Simulation summary

HSE06 run on wurtzite AlN (P63mc), Zr on Al's site next to interstitial H, charge -1, spin 1/2, about Cs symmetry, nucleus: Al with 4 N at 1.81 to 1.90 Å, 3.23 Å from the atom with the most spin, mean of 2 alike finished: local spin population from Voronoi analysis = 0.012 electrons, spin-up minus spin-down s occupation in the atom's PAW sphere = 0.006 electrons, p contribution to the site's PAW-sphere spin magnetisation = 0.006 electrons, d-orbital spin population in the atom's PAW sphere = 0.001 electrons
r2SCAN on HSE06 geometries run on 3C-SiC (F-43m), Mn on Si's site, 3C polytype, charge -1, spin 2, about Cs symmetry, nucleus: C with 3 Si at 1.82 to 1.86 Å and 1 Mn at 2.01 Å, 2.01 Å from the atom with the most spin, mean of 2 alike finished: local spin population from Voronoi analysis = -0.003 electrons
DD-PBE0 on HSE06 geometries run on monoclinic HfO2 (P2_1/c, monoclinic), aluminum–tin defect pair (Al_Hf–Sn_Hf), charge 0, spin 1/2, about C1 symmetry, nucleus: Hf with 7 O at 2.03 to 2.28 Å, 2.28 Å from the atom with the most spin (remark: a lower, rearranged state exists) finished: local spin population from Voronoi analysis = -0.010 electrons
PBEsol on HSE06 geometries run on hexagonal La2O3, nitrogen–strontium defect pair (N_O–Sr_La), charge +3, spin 1/2, on the O site with 4 La at a mean 2.39 Å, about C1 symmetry, nucleus: La with 7 O at 2.34 to 2.78 Å, 3.78 Å from the atom with the most spin, mean of 2 alike finished: local spin population from Voronoi analysis = 0.007 electrons
PBEsol on HSE06 geometries run on c-Si, rhenium in an interstitial position (Re_i), charge 0, spin 1/2, about D2 symmetry, nucleus: Si with 4 Si at 2.35 to 2.39 Å and 1 Re at 2.72 Å, 2.72 Å from the atom with the most spin, mean of 2 alike, the lower in axial coupling's size of 2 such (remark: not a gapped ground state in this method) finished: local spin population from Voronoi analysis = 0.010 electrons
PBEsol on HSE06 geometries run on ZrHfO4 (Pc, monoclinic), fluorine–fluorine defect pair (F_O–F_O), polar orthorhombic phase, Hf and Zr in alternate (001) planes, charge +1, spin 1/2, on the O site with 1 Hf and 2 Zr at a mean 2.11 Å and the O site with 2 Hf and 1 Zr at a mean 2.11 Å, about C1 symmetry, nucleus: Zr with 5 O at 2.13 to 2.22 Å and 2 F at 2.18 to 2.33 Å, with the most spin (remark: this charge is never the stable one) finished: local spin population from Voronoi analysis = 0.381 electrons
DD-PBE0 on HSE06 geometries run on monoclinic ZrO2 (P21/c), Os on Zr's site, charge -1, spin 1/2, about C1 symmetry, nucleus: Zr with 7 O at 2.04 to 2.29 Å, 3.34 Å from the atom with the most spin finished: local spin population from Voronoi analysis = 0.001 electrons
r2SCAN on HSE06 geometries run on zincblende InP, boron–hydrogen defect pair (B_In–H_i), charge 0, spin 1/2, about C3v symmetry, nucleus: In with 4 P at 2.55 to 2.56 Å, 6.29 Å from the atom with the most spin, mean of 3 alike (remark: this charge is never the stable one) finished: local spin population from Voronoi analysis = 0.006 electrons